First-principles data

At the EAM (force field) level, TiTaW in P3m1 shows a C44 of 59.97 GPa, a polycrystalline Poisson's ratio ν (Hill average) of 0.309, a polycrystalline longitudinal sound velocity of 4.570 km/s, a polycrystalline shear wave velocity of 2.402 km/s and an elastic Debye temperature θ_D of 309.4 K.
At the PBEsol level, Nb3Ti3GeSi2 in P-62m, No. 189 (remark: without LO-TO splitting) shows a highest optical phonon frequency at Γ of 420 1/cm.
At the SevenNet-l3i5+D3(BJ) (machine-learned potential) level, the point defect Zn_Cd[0] (site 3 of 6) in Zn2Cd6SSe7 in P3m1, No. 156 (48-atom cell, from the pure elements) shows an E_form of -0.2 eV.
According to HSE06, Cd2OS in I-42d, No. 122 has a calculated lowest direct bandgap of 1.339 eV.
At the r2SCAN level, the point defect Lu_Sr (site 3 of 3) in SrSiO3 in P-1, No. 2 (1 in 6) shows an a-axis lattice constant of 6.951 Å, a lattice parameter b of 6.957 Å, a cell length c of 9.642 Å, a doped-site bond distance d_avg, averaged over the 6 nearest neighbours of 2.368 Å and an atomic volume change ΔΩ/Ω_0 of -1.420 %.
According to PBEsol, the (10-10) intermetallic Mn5Ir surface in P-62m, No. 189 (11.3 Å film) has an average DOS within approximately ±0.2 eV of the Fermi level of 1.231 states/eV per atom.
According to BLYP, Ta substituting for Y in Y2RuAgC in P4/mmm (1 in 12) (remark: doubtful: it includes the strain energy of another functional's geometry) has a substitution energy E_sub of 2.1 eV.
According to PBEsol, the point defect Ru_Nb in hafnium zirconium niobium nitride Hf2ZrNbN4 in Pmm2, No. 25 (1 in 4) has an average DOS within approximately ±0.4 eV of the Fermi level of 0.328 states/eV per atom.
According to HISS, the (100) intermetallic CoPtNi2 surface in I-4m2, No. 119 (9.0 Å film) (remark: doubtful: it includes the strain energy of another functional's geometry) has a surface energy per unit area of 1.3 J m⁻².
According to HSE06, a slab model of the (001) surface of intermetallic Fe2Pd6Ag (about 8 Å thick (on the ordered crystal's own axes), with Ni for the outermost Fe) has a calculated band gap of 0.0 eV.
At the r2SCAN level, BaRh2In in R-3m shows an a-axis lattice constant of 4.656 Å, a cell length c of 16.59 Å, a density of 7.325 g/cc, a ⟨d_NN⟩ of 2.758 Å and a mean Ba–neighbor distance (2 nearest neighbors) of 2.950 Å.
According to HSE06, the point defect S_N in Ga7N3As4 in R3, No. 146 (1 in 6) has a substitution energy E_sub of 0.0 eV.